α-cristobalite SiO2(101) surface with 4.9 single silanol groups per nm², C atom (in a molecule with no bond to the surface; bonded to 2 O and C) of intact adsorbed tBuCOOH, adsorbed at an areal density of 0.61/nm² by HSE06 ΔSCF on r2SCAN+rVV10 geometries (remark: not checked against measurements) => core-level C 1s binding-energy shift (relative to C bonded to 2 O and C in gaseous tBuCOOH) 0.16 eV
the reactant complex of the gas-phase reaction HfI4 + SiCl(OSiH3)3 → HfClI3 + SiI(OSiH3)3, singlet; second reactant: a molecular model of a chloride; surface modeled: silica by ωB97X-D3(BJ) => Si-I distance (bond that the reaction forms) 3.83 Å, Si-I Mayer bond order (bond that the reaction forms) 0.00
B solute atom at the [001] symmetric tilt Σ5 (210) grain boundary in face-centred cubic Cu, 1 solute atom per 0.86 nm² by DFT-PBEsol (remark: the same calculation in r2SCAN missed its lab check) => segregation energy from an interstitial site in bulk Cu (negative if bound) (most stable site) -1.69 eV
amorphous InGaZnO4 with a low mass density of 5.24 g cm⁻³, O atom (of a hydroxyl; neighbours In at 2.17 Å (which has 6 O), In at 2.17 Å (6 O); H at 0.973 Å; 0.97 Å from the defect) at interstitial H (charge +1; as a hydroxyl; nearest metals In at 2.4 Å, In at 2.6 Å, Ga at 2.9 Å, Ga at 3.0 Å and Zn at 3.2 Å) by HSE06 on r2SCAN geometries (remark: such values missed their lab check; a learned potential made the glass) => quadrupole coupling C_Q of ¹⁷O -5.68 MHz, field-gradient asymmetry η 0.73
amorphous SrTiO3, reaction Sr-O + H2O → Sr-OH + H-O of one molecule with one Sr-O bond, at one 2.41 Å bond picked for a low product, with the attacked Sr bonded to 7 O, and the leaving O to 1 Ti and 3 Sr at angles of 98°, 112° and 116° to the bond by transition-state theory on r2SCAN+rVV10 (remark: not checked against measurements; a learned potential made the glass; other bonds change too; the search is unsure in glasses with a metal; the attacked bond doesn't fully break; no tunnelling or back reaction) => log10 of the rate constant in s⁻¹ (once the molecule is beside the bond, 400 °C) 8.8, log10 of the rate per bond in s⁻¹ (in equilibrium with the gas at 1 bar, 400 °C) 8.7, log10 of the rate constant in s⁻¹ (once the molecule is beside the bond, 900 °C) 10.6, log10 of the rate per bond in s⁻¹ (in equilibrium with the gas at 1 bar, 900 °C) 7.2
SiO2 (amorphous, Si:OH = 6:1, model formula Si36O75H6), reaction Si-OH + HCl → Si-Cl + H2O of one molecule with one Si-OH bond, at one 1.61 Å bond picked for a low transition state, with the attacked Si bonded to 4 O, and the leaving O to 1 H and 1 Si at an angle of 125° to the bond, before the molecule comes by r2SCAN+rVV10 (remark: the glass is a bond-switching model) => Bader charge of the attacked Si 3.27 e, Bader charge of the leaving O -1.47 e
CoSi (#198), antisite mixing between the sublattices, long-range order parameter 0.50, where 1 is ordered and 0 random, begun with parallel moments by LDA on PBEsol geometries (remark: the lattice partly rebuilt itself on relaxing; a cell changed shape, which a film might not allow; not fully relaxed) => density of states at the Fermi level 0.57 states/(eV atom), energy above the perfect crystal 0.318 eV/atom
Al(CH3CH(CH2)CH3)3 adsorbed on Al-terminated RuAl(100) precovered with 14.9 Al per nm², 1.61 nm² cell by rev-vdW-DF2 (remark: this method missed its lab check on clean surfaces; an adsorbed state may be short-lived; the layer is metastable; it binds differently on the clean surface) => change in adsorption energy from the clean surface (positive if weaker) 0.35 eV